DFT results

1. the gas-phase protolysis Hf(OH)3F + H2O → Hf(OH)4 + HF: ωB97X-D3(BJ) r(Hf–F) of the reacting bond in the first reactant 1.93 Å, Mayer bond order of the reacting Hf-F bond in the first reactant 0.93, q_Hirshfeld(Hf) in the first reactant 0.92 e, H–O bond length (reacting bond, second reactant) 0.96 Å, H-O Mayer BO (reacting bond, reactant 2) 1.00
2. protonolysis reaction Hf(CH3O)3F(g) + HF(g) → Hf(CH3O)2F2(g) + CH3OH(g): ωB97X-D3(BJ) d(Hf–F) of the new bond in the first product 1.93 Å, Mayer bond order of the new Hf-F bond in the first product 0.93, net atomic charge of Hf in the first product by Hirshfeld partitioning 0.95 e, d(H–O) of the new bond in the second product 0.96 Å, MBO(H–O) for the new bond in the second product 0.98